Calculated properties

HISS gives C on Si's site next to a vacancy of Si in zinc-blende SiGe [F-43m] (an ordered alloy, net spin 1 μB at charge +1 and 0 μB at charge 0) (remark: the same atoms are lower as another defect; the spin is unsure; may be a broken-symmetry spin state) a total mass-weighted distortion ΔQ (+1/0) of 1.93 amu^½ Å and a largest atomic displacement between the +1 and 0 charge states of 0.13 angstrom. DFT (r2SCAN) gives an O atom (bonded to 1 In, 1 Ga and 2 Zn at 1.91 to 2.11 Å) in amorphous indium gallium zinc oxide with an atomic ratio of In:Ga:Zn = 3:1:2 (no defects, quench #1) (remark: such values missed their lab check; a learned potential made the glass) a C_Q(¹⁷O) of 1.69 MHz and an asymmetry parameter of the nuclear quadrupole interaction of 0.57. transition-state theory on optB88-vdW//r2SCAN+rVV10 predicts that tetrakis(dimethylamido)hafnium adsorbed on a-TiO2 with a surface OH coverage of 4.1 per nm² (surface cell area 1.46 nm², p = 10 Pa) (remark: not checked against measurements; one patch of a glass that a learned potential made) has a log10 of the equilibrium fractional coverage by the intact molecule at 250 °C, ignoring reactions of -0.1. DFT (r2SCAN) predicts that one F atom replacing one O atom in amorphous In-Ga-Zn oxide (In:Ga:Zn atomic ratio 1:3:6) (charge state +1, fluoride ion, bond lengths F–Ga 1.91 Å, F–Zn 2.14 and 2.39 Å) (remark: a learned potential made the glass) has a harmonic frequency of the defect's highest localized mode with the host clamped of 395 1/cm and a Bader charge of that F of -0.80 e. DD-PBE0 predicts that oxygen interstitial (O_i) in amorphous Ga-Zn oxide with Ga:Zn = 1:1 (site with a peroxo group for q = 0, binding Ga (1.91 Å) and Zn (2.00 Å) through one O, Ga (1.89 Å) and Zn (2.32 Å) through the other) (remark: a learned potential made the glass; not checked against measurements, and a related check on crystals missed; a single hole may be bound too weakly; one site in one model; a lower form of another sort isn't counted) has a (0/−) defect level below the bottom of the conduction band of 1.38 eV, a (−/2−) defect level below the bottom of the conduction band of 2.61 eV, a (0/−) defect level above the top of the valence band of 2.80 eV and a (−/2−) defect level above the top of the valence band of 1.58 eV. r2SCAN+rVV10 gives P21/c HfO2 with 3.12% of the cations replaced by Ba, charge-balanced by O vacancies at 1.56% site concentration (in-plane lattice fixed to the polar phase's (111) plane at -2% biaxial strain, most stable orientation of this phase, one Hf31BaO63 special quasirandom structure) (remark: not checked against measurements; the monoclinic phase is strongly distorted) a one third of the trace of the static dielectric tensor at fixed strain of 23.8, a clamped out-of-plane static permittivity, long axis ≈55° and twofold axis ≈55° from the film normal, normal within its acute angle of 26.7, a one third of the trace of the optical dielectric tensor of 4.56, an ε_min^S (static, smallest principal value) of 18.4, an intermediate principal component of the static permittivity tensor (clamped) of 21.6 and a highest principal component of the static clamped-strain permittivity of 31.2. r2SCAN+SOC + Boltzmann transport with a constant mean free path predicts that SrGa2H2 [P-3m1] (r2SCAN structure) (remark: not checked against measurements; its Fermi surface is small, so slight doping could change this greatly) has a transverse ordinary magnetoresistance Δρ/ρ_0 (three-axis mean, B × mean free path = 100 T·nm) of 3.1 %, a transverse ordinary magnetoresistance Δρ/ρ_0 (three-axis mean, B × mean free path = 1000 T·nm) of 170 %, a three-axis-averaged longitudinal orbital magnetoresistance at Bλ = 100 T·nm of 0.81 % and a three-axis-averaged longitudinal orbital magnetoresistance at Bλ = 1000 T·nm of 23 %. HSE06 ΔSCF on r2SCAN geometries predicts that an In atom (with a share of the trapped electrons; neighbours O at 2.09, 2.13, 2.18 and 2.42 Å; nearest metal Zn at 2.67 Å; 1.81 Å from the defect) at an O vacancy (charge 0; the missing O was bonded to 2 In, 1 Ga and 1 Zn; nearest metals In at 1.8 Å, Zn at 1.9 Å, Ga at 2.2 Å, In at 2.7 Å and Zn at 3.2 Å) in amorphous InGaZnO4 (remark: not checked against measurements; a learned potential made the glass) has an In 3d chemical shift in binding energy, referenced to the average of all In sites in the defect-free film of -1.02 eV. rev-vdW-DF2 predicts that adsorbed H2 + adsorbed O → adsorbed OH + adsorbed H over Ru(10-11) (remark: this method missed its lab check) has an activation barrier with respect to the separately adsorbed reactants of 1.03 eV. DFT (r2SCAN) gives an In atom (bonded to 5 O; 3.24 Å from the defect) at interstitial H (charge -1; as H on metal; nearest metals In at 1.8 Å, Zn at 2.3 Å, Zn at 2.6 Å, Zn at 2.7 Å and In at 3.2 Å) in In-Zn-O in the amorphous phase (In:Zn at. ratio 1:1) (remark: not checked against measurements; a learned potential made the glass; usually not the lowest form at this charge; without the cell's charged background, about 0.2 eV higher per unit of positive charge; with the core hole its sign may differ) an initial-state chemical shift of the In 1s binding energy from its mean in the defect-free film of 0.30 eV and a defect-induced initial-state shift in the In 1s binding energy of the same atom of -0.03 eV. B3LYP-D4/C-PCM predicts that the fourth intermediate in the aqueous cleavage of the Ge-O bond of GeF3-OSiH3 (a cluster model of SiGe's oxide) by H3PO4 (3 further explicit waters, etchant at 1 mol/L, associative path; at this point: adduct) has a germanium–oxygen separation along the bond to the leaving group of 1.998 angstrom. PBE0-D3(BJ)//ωB97X-D3(BJ) gives gaseous MoO2Cl(OMe) (name: chloro(methoxo)dioxomolybdenum) (remark: not checked against measurements) a vertical ionisation energy (VIE) of 11.17 eV, an ionization energy (adiabatic) of 10.64 eV, a vertical electron affinity of 0.96 eV, an electron affinity (adiabatic) of 1.90 eV and a vertical detachment energy of the anion of 2.67 eV. r2SCAN ΔSCF on r2SCAN+rVV10 geometries predicts that a surface Al atom (bonded to 5 O, and to O of the adsorbate; 1.9 Å below the adsorbate-free surface's top heavy atom) beside intact adsorbed HCOOH on amorphous Al2O3 surface at a coverage of 7.2 OH per nm² (adsorbate coverage of 0.90 per nm²) (remark: one small patch, and a learned potential made the glass; the surface is metastable, as it has a lower form; its calibration, in a metal, may not carry over; at best metastable, as a reacted form is lower) has an Al 2p3/2 BE (vs. E_vac of the adsorbate-free surface, one-point calibration to experiment) of 80.11 eV. optB88-vdW//rev-vdW-DF2 gives the reaction CuI* → Cu* + I* on Al-terminated θ-CuAl2(001) precovered with 10.9 Al per nm² (supercell area of 1.46 nm²) (remark: this method puts whole depositions too far uphill; an adsorbed state may be short-lived; it may split as it lands) a ΔE_r (each adsorbed species calculated separately) of -0.27 eV. rev-vdW-DF2 gives an adatom of W on free-standing monolayer WS2 (2H) under 2% biaxial compression (remark: the same atoms are lower as another defect; not checked against measurements) a formation enthalpy of the neutral defect with respect to bcc W of 7.16 eV, a zero-charge formation energy in W-rich growth conditions of 7.16 eV and a zero-charge formation energy in S-rich growth conditions of 9.61 eV. ωB97M-V/C-PCM//B3LYP-D4 gives the aqueous cleavage of the Ge-Si bond of GeH-Si at a corner of a ten-atom cage cut from silicon and capped with H, as on a (111) face, with Si elsewhere (a cluster model of SiGe) by HF (3 further explicit waters, etchant at 1 mol/L, direct path with no adduct) (remark: this method missed its lab check; the change with temperature is unreliable; ωB97M-V's barriers for Ge and SiGe are far above those from measured etch rates) a log10 of the reaction rate per bond in 1/s from the Eyring equation at 80 °C with 1 M etchant of -18.5.